1. ZnWO4 (C2/c), sheet, 3 layers: rVV10 energy of cleavage 0.5 J/m²
2. MgHfO3 (R3c): DFT (PBE) calculated density 7.196 g/cm³, lattice parameter a 5.294 angstrom, length of lattice vector c 14.30 angstrom, mean separation ⟨d⟩ between magnesium and its 3 closest neighbors 2.065 angstrom
3. MnPtSeS₃, 2D sheet: DFT-LDA (remark: doubtful: it includes the strain energy of another functional's geometry) alloy formation energy referenced to the corresponding MnPtS₄ and MnPtSe₄ sheets 2.616 meV atom⁻¹
4. molybdenum digermanide (No. 62), neutral point defect V_Mo, 24-atom simulation cell: r2SCAN meta-GGA mean density of states in a window of roughly ±0.4 eV centred on EF 0.224 states/eV per atom
5. Ge₅Si₉ (No. 5): DFT (PBE) formation enthalpy 0.0 eV per atom
6. MgZn₅O₆ (No. 8): SevenNet-l3i5 (machine-learned potential) modulus of rigidity (Hill average) 40.29 GPa, Hill-averaged Young's modulus 109.3 GPa, Hill-averaged Poisson ratio 0.357
7. HfPtS₂Te₂ (No. 6): PBE+D3(BJ) lattice parameter a 6.021 angstrom, cell length b 3.764 angstrom, length of lattice vector c 6.120 angstrom, calculated density 8.306 g/cm³, average nearest-neighbour interatomic distance 2.529 angstrom, lattice angle β of the conventional cell 92.79 °
8. SnGe₃SeSTe₂ (No. 6): DFT (PBE) S-wave velocity of the polycrystalline material 1.726 km s⁻¹, Debye temperature from elastic constants 190.4 K
9. bcc gold, (111)-oriented surface, t_film = 8.6 Å: EAM (force field) specific surface energy 1.5 J/m²; vs experiment: Au (Fm-3m): mean surface energy 1.39 J/m² (polycrystal)
10. Ba₂NaAgCu₂O₄ (No. 2): DFT (PBE) (remark: doubtful) electron effective mass m* 1.13 m0
11. SnGeSc₂In₂Se₈ (No. 21): DFT (PBEsol) calculated energy gap 0.0 eV
12. hexagonal La2O3 (P-3m1), As substituting for O (6-fold site), 1 in 18: MACE-MPA-0 (machine-learned potential) substitution energy 5.0 eV
13. Mg₄STe₃ (No. 156), neutral point defect V_Mg (site 2 of 4), 32-atom simulation cell: DFT (PBE) largest displacement magnitude among host-lattice atoms 0.150 angstrom
14. Li₃NbS₄ (No. 215), point defect As_S, As doping level: 25%: DFT (PBEsol) net spin magnetisation per cell 1 Bohr magnetons, maximum spin magnetic moment on a single atom 0.288 Bohr magnetons
15. Ga₅As₄Sb (No. 160), (112̄0)-oriented surface, t_film = 6.2 Å: DFT (PBEsol) (remark: doubtful: it includes the strain energy of another functional's geometry) specific surface energy 0.7 J/m²
16. zinc-blende CdSe (F-43m): optB88-vdW bulk modulus B0 46 GPa; vs experiment: CdSe (P63mc): bulk modulus 54 GPa (polycrystal, 298 K)